Computed values

Task: estimate the r2SCAN, against HSE06's band edges result for the In<sub>Zn</sub> defect in monoclinic Zn<sub>3</sub>TeS<sub>2</sub> in Cc, no. 9.
Answer: dopant donor level below the conduction-band bottom 0.70 eV and defect's deepest level, from the nearer band edge 0.70 eV

Q: What does HSE06+TS (on r2SCAN+rVV10's structures) give for PbSnS2 in Pmc21 (scheme: MBD-FI, parts: layers)?
A: The exfoliation energy in HSE06+TS is 34.3 meV/Å².

Task: estimate the r²SCAN result for orthorhombic GdIr<sub>2</sub>B<sub>2</sub> in Fddd, no. 70.
Answer: formation energy -0.8 eV per atom

Task: estimate the r²SCAN result for tetragonal Mn<sub>7</sub>GaN in P4mm, no. 99 (remark: the magnetic order is undecided).
Answer: largest atomic moment 3.84 μB, magnetisation 0.32 T and size of the spin polarisation at Fermi level 3 %

Q: What does r²SCAN give for the Fe<sub>i</sub> defect in hexagonal Nb<sub>5</sub>N<sub>6</sub> in P6<sub>3</sub>/mcm, no. 193?
A: The binding energy of one added Fe atom is -1.57 eV, the volume that one added Fe atom takes up is 4.6 Å³ and the change of the cell's net moment with one Fe atom added is 4.18 μB.

Q: What does HSE06 give for 2H-WS2 in P63/mmc?
A: The calculated least direct gap is 2.24 eV and the calculated band gap with spin-orbit coupling is 1.52 eV.
Experiment gives it a smallest direct gap of 1.98 eV (300 K, A exciton transition energy, exciton binding not added) and a band gap of 1.4 eV (bulk, indirect).

Task: estimate the r²SCAN result for the (110) face of orthorhombic Pb<sub>3</sub>ZrTi<sub>2</sub>O<sub>9</sub> in Pmm2, no. 25.
Answer: surface energy 0.9 J/m²

Q: What does r²SCAN give for the (001) face of orthorhombic NbMoNi<sub>6</sub> in Pmm2, no. 25 (no spin)?
A: The surface energy is 2.4 J/m².

Q: What does HSE06 give for tetragonal Ba<sub>6</sub>Ga<sub>2</sub>O<sub>8</sub>(O<sub>2</sub>) in I4/m, no. 87 (carriers: electrons)?
A: The electron mass in HSE06, in the lightest direction is 0.74 mₑ, the electron mass in HSE06, in the heaviest direction is 2.61 mₑ, the assured density-of-states mass of the electrons in HSE06 is 2.42 mₑ, the complexity factor of the electrons in HSE06 is 2.3, the assured complexity factor of the electrons in HSE06 is 2.3 and the least vertical distance from the electrons' band to the next, near its edge, in HSE06 is 1.69 eV.

Q: What does r2SCAN+D4 give for the (20-1) face of high-pressure monoclinic niobium trisulfide?
A: The surface energy is 0.3 J/m².

Q: What does HSE06 give for Ag4HgGe2S7 in Cc?
A: The calculated least direct gap is 1.73 eV.

Task: estimate the r²SCAN result for Mn4Co5Ga in R-3m.
Answer: density 8.30 g/cm³, energy above competing phases 45 meV/atom, cohesive energy 4.10 eV/atom and states at Fermi level 0.70 per eV per atom

Q: What does HSE06 give for trigonal Ba<sub>6</sub>PtTi<sub>5</sub>O<sub>18</sub> in P3m1, no. 156?
A: The calculated band gap is 3.6 eV.

Q: What does r2SCANh give for monoclinic Ag<sub>24</sub>VSb<sub>7</sub>S<sub>32</sub> in Cm, no. 8?
A: The formation energy is -0.2 eV per atom.

Q: What does r²SCAN give for YMoO3 in Pnma?
A: The density is 6.37 g/cm³, the energy above competing phases is 148 meV/atom and the cohesive energy is 6.46 eV/atom.

Q: What does r2SCAN0 give for SrCa26O27 in Fm-3m?
A: The formation energy is -3.2 eV per atom.

Task: estimate the r²SCAN result for Gd2CoGe2 in C2/m.
Answer: largest atomic moment 7.28 μB, magnetisation 0.00 T and size of the spin polarisation at Fermi level 0.00 %

Q: What does r²SCAN give for the (10-11) face of hexagonal ZrSbH in P-6m2, no. 187?
A: The surface energy is 1.1 J/m².

Q: What does r2SCAN+rVV10 give for hexagonal SrGaAsO in P6<sub>3</sub>mc, no. 186?
A: The volume is 20 Å³ per atom.

Task: estimate the the study of a molecule's splitting in DFT (r2SCAN, on a path from the gas that only a learned potential relaxed) result for the (110) face of tetragonal Ta<sub>3</sub>W<sub>2</sub> in I4/mmm, no. 139 (remark: on (110)).
Answer: barrier to splitting gaseous H2 in r2SCAN 0 eV

Task: estimate the r²SCAN result for the (10-1) surface of Fe5Ni2ZnSb16 in P2/m.
Answer: surface energy 0.8 J/m²

Task: estimate the r²SCAN result for tetragonal Cu<sub>24</sub>FeSn<sub>4</sub>W<sub>3</sub>S<sub>32</sub> in I-42m, no. 121.
Answer: volume 19 Å³ per atom

Task: estimate the r²SCAN result for TaNb3Se2 in P4mm.
Answer: share of the equilibrium shape on its main form of face 89 %, flatness of the equilibrium shape 16.54, elongation of the equilibrium shape 1 and sphericity of the equilibrium shape 0.34

Q: What does vdW-DF-cx give for Ge2Se3 in R-3m?
A: The formation energy is -0.2 eV per atom.